Computed values

Calculations on the etch step (*O)2SiF2 + HF(g) + H2O(g) → (*O)SiF3 + *OH + H2O(g) (HF breaking the Si-O back bond, with H2O as the proton's relay; once the site has reacted with 1 HF) on amorphous SiO2 with an OH coverage of 4.1 nm⁻² (at a site where one Si atom starts bonded to F at 1.57, F at 1.57, O at 1.61, O at 1.61 Å, 1.45 nm² cell) with r2SCAN+rVV10 (remark: this method missed its lab check on barriers; one patch of a glass that a learned potential made; one site of one small amorphous model; the surface is metastable, as it has a lower form) yield an activation barrier (from the adsorbed state) of 0.77 eV, a transition-state energy (relative to the separated reactants) of -0.64 eV and a reverse barrier (from the adsorbed products) of 0.78 eV.